Computed values

With rev-vdW-DF2, we obtain for cyclo[CH(O)CHCHCHCH]* on Ru(0001) a net Bader charge on the adsorbate of -0.77 e, a work function change on adsorption (one adsorbate per 1.02 nm²) of -0.70 eV and a highest harmonic wavenumber of the adsorbate of 3063 cm-1.
With rev-vdW-DF2, we obtain for MoO(acac)2(OH) adsorbed on Mo(321) (acac: acetylacetonate) a net Bader charge on the adsorbate of -3.67 e, a work function change on adsorption (one adsorbate per 1.67 nm²) of -0.50 eV and a highest harmonic wavenumber of the adsorbate of 3462 cm-1.
Calculations on HfCp2Cl2 adsorbed on amorphous SiO2 with 4.1 OH per nm² (molecular adsorbate, areal density 0.69 nm⁻²) with r²SCAN+rVV10 (remark: one small patch, and a learned potential made the glass; the surface is metastable, as it has a lower form) yield a net Bader charge on the adsorbate of 0.07 e and a vacuum level shift on adsorption of -0.11 eV.
Calculations on SiH₄ at the OH-terminated Si(111) surface, one OH per topmost Si (molecular adsorbate, areal density 0.87 nm⁻²) with r²SCAN+rVV10 (remark: an idealized termination) yield a net Bader charge on the adsorbate of 0.02 e and a vacuum level shift on adsorption of 0.04 eV.